Task: estimate the r2SCAN on HSE06 geometries result for the Ga_Zn-Zn_Ga complex in InGaZnO4 (space group P2/m) (Ga and Zn ordered in rows, charge +1, spin 1/2, about C1 symmetry, nucleus: Zn with 4 O at 1.95 to 2.04 Å, 2.04 Å from the atom with the most spin).
Answer: ⁶⁷Zn quadrupolar coupling constant CQ 12.8 MHz and spin density integrated over the atom's Voronoi cell 0.009 electrons